Computed values

formula & system & theory & remark & C_Q (e²qQ/h) of ²H [MHz] & η (EFG) \\
\hline
amorphous InGaZnO4 (cooled at 3 K/ps) & H atom (neighbours Zn at 1.64 Å (which has 3 O), Zn at 1.76 Å (4 O); nearest O at 2.54 and 2.66 Å) at interstitial H (charge -1; as H on metal; nearest metals Zn at 1.6 Å, Zn at 1.8 Å, Ga at 2.8 Å, Ga at 3.0 Å and In at 3.1 Å) & LAK on r2SCAN geometries & such values missed their lab check, which had only other elements; a learned potential made the glass; usually not the lowest form at this charge & -0.043 & 0.87 \\